rVV10 predicts that ordered In$_{0.5}$Ga$_{0.5}$S$_{0.25}$Se$_{0.75}$ [P3m1, No. 156] has a formation energy per atom of -0.53 eV/atom.
PET-OMat-S (machine-learned potential) gives beta-SrHN (remark: doubtful: it relaxed to a cell whose proportions differ from the given one's by over 8%) a formation energy per atom of -0.73 eV/atom.
HSE predicts that Sc$_{2}$HfRu$_{3}$ [P4/mmm, No. 123] (remark: doubtful: it includes the strain energy of another functional's geometry) has a formation energy per atom of -0.85 eV/atom.
PET-OMat-S (machine-learned potential) predicts that Ag$_{4}$HgGe$_{2}$S$_{7}$ [Cc, No. 9] has a formation energy per atom of -0.23 eV/atom.
optB88-vdW predicts that VIrCuGa [F$\bar{4}$3m, No. 216] (remark: doubtful: it includes the strain energy of another functional's geometry) has a formation energy per atom of -0.23 eV/atom.
HSE predicts that Co$_{3}$IrAl$_{4}$ [Pmmm, No. 47] has a formation energy per atom of -0.62 eV/atom.
OFR2 predicts that MgIn$_{2}$ [P$\bar{6}$2m, No. 189] (remark: doubtful: it includes the strain energy of another functional's geometry) has a formation energy per atom of -0.03 eV/atom.
r²SCAN predicts that AgSn$_{2}$Bi [P2$_{1}$/m, No. 11] (remark: doubtful: it includes the strain energy of another functional's geometry) has a formation energy per atom of 0.17 eV/atom.